First-principles data

GGA-PBE gives a neutral O monovacancy in zinc-blende MgO (32-atom cell, O-rich) a defect formation enthalpy ΔH_f of 6.12 eV.
GGA-PBE gives a neutral Al monovacancy (next to 8 Al and 3 Ni) in Al₅Ni₂ (space group P6₃/mmc, no. 194) (28-atom cell, Al-rich) a defect formation enthalpy ΔH_f of 0.67 eV.
PET-OMat-S (machine-learned potential) predicts that neutral Al on the N site in AlZr₂N MAX phase (32-atom cell, from the pure elements) has a defect formation enthalpy ΔH_f of 6.76 eV.
GGA-PBEsol predicts that a neutral O monovacancy (site 1 of 4) in Ti₂NbHfO₈ (space group Cmm2, no. 35) (24-atom cell, from the pure elements) has a defect formation enthalpy ΔH_f of 6.34 eV.
GGA-PBEsol gives a neutral native Ba interstitial in Nb₂PbBaO₆ (space group Fm3̄m, no. 225) (30-atom cell, from the pure elements) a defect formation enthalpy ΔH_f of 6.38 eV.
GGA-PBE predicts that neutral As on the N site in Al₃N₂As (space group Imm2, no. 44) (30-atom cell, from the pure elements) has a defect formation enthalpy ΔH_f of 3.01 eV.
PBE+D3 predicts that a neutral Cd vacancy in MgCdZnO3 (space group P3m1) (24-atom cell, from the pure elements) (remark: doubtful: it includes the strain energy of another functional's geometry) has a defect formation enthalpy ΔH_f of 4.20 eV.
PET-OMat-S (machine-learned potential) gives a neutral Ge monovacancy (site 8 of 9) in ordered Sn₀.₁Ge₀.₉ (space group Cm, no. 8) (30-atom cell, Sn-rich) a defect formation enthalpy ΔH_f of 2.35 eV.
WC predicts that a neutral Ta vacancy in TiTaAl6 (space group P4/mmm) (32-atom cell, from the pure elements) (remark: doubtful: it includes the strain energy of another functional's geometry) has a defect formation enthalpy ΔH_f of 1.67 eV.
r2SCAN+rVV10 predicts that a neutral P-on-I antisite in CdHgPI (space group Pmm2) (32-atom cell, from the pure elements) (remark: doubtful: it includes the strain energy of another functional's geometry) has a defect formation enthalpy ΔH_f of 3.15 eV.
GGA-PBEsol predicts that neutral Zn on the Hg site (site 2 of 2) in ZnHg₂CdTe₄ (space group I4̄, no. 82) (32-atom cell, from the pure elements) has a defect formation enthalpy ΔH_f of -0.40 eV.
PET-MAD-S 1.6 (machine-learned potential) gives a neutral native Zn interstitial in ZnBe₃O₃Se (space group Pm, no. 6) (32-atom cell, from the pure elements) a defect formation enthalpy ΔH_f of 2.04 eV.